DFT results

PET-OMat-S (machine-learned potential) run on SnPdPtRh (Pmmm), neutral Rh on the Sn site, 32-atom cell, μi = μi(pure element) finished: E_f = 2.19 eV
PBEsol run on TaHfC₂ (P4/nmm), (100) slab, 8.0 Å slab finished: mean distance to the closest neighbouring atom = 2.165 Å, distance between the top and bottom atomic planes of the slab = 6.454 Å, closest atom–atom distance = 2.098 Å
HSE06 run on PbTe₃ (P4/nmm), (100) slab, 6.7 Å slab finished: calculated bandgap energy = 0.00 eV
HSE06 run on AlB2-type ScB₂ (P6/mmm), (101̄1) slab, 17.1 Å slab finished: electron work function = 3.80 eV [measured: ScB2 (P6/mmm): work function 2.9 eV (Richardson constant 4.6, thermionic emission)]